Calculated properties

Q: What does GGA-PBEsol give for the band of the symmetric Si-C stretch of CH3 bonded to Si (mixed with the motion of the slab's own bonds; 4 modes per cell) on alpha-cristobalite SiO2(101) with mixed OSiMe3/OH termination (2.4 and 2.4 groups/nm², respectively) (A_cell = 1.6 nm²) (remark: not checked against measurements; one of several forms of this termination; less sure, as it couples to atoms that were held; rough, from few k-points)?
A: The IR intensity per cell summed over both in-plane directions is 15 km/mol.

Q: What does BEEF-vdW on rescaled rev-vdW-DF2 geometries give for near-surface N out-diffusion in Cu(111) (from the preferred subsurface site in the top 2.15 Å to the preferred adsorption site, at 2.0 N atoms per nm²)?
A: The ZPE-uncorrected overall barrier is 0.25 eV.

Q: What does RPBE give for Ti_3 supported on bare W2N(001) with the tetragonal β-Mo2N structure (lowest-energy isomer identified, without surface reaction) (remark: the same calculation in r2SCAN+rVV10 missed its lab check; rests on an intact structure that is metastable against reacting with the surface; the surface is metastable, as it has a lower form)?
A: The average adatom–adatom binding energy per atom of the cluster, isolated-adatom reference (positive = attractive) is 0.20 eV, the E_detach (one atom to an isolated adatom) is 0.39 eV, the energy per atom above the bulk-metal reference is 0.25 eV and the Eb/n relative to isolated gas-phase atoms (positive = bound) is 4.57 eV.

Task: estimate the ωB97X-D3(BJ) result for gaseous Zr(NMe2)(OH)2⁻ (singlet, anion of: (dimethylamido)dihydroxozirconium) (remark: more diffuse functions might bind the anion more).
Answer: r(Zr-N) 2.058 Å, center-to-ligand Zr-O separation 1.978 Å, bond angle ∠(N–Zr–O) 112 deg and ∠O–Zr–O 136 deg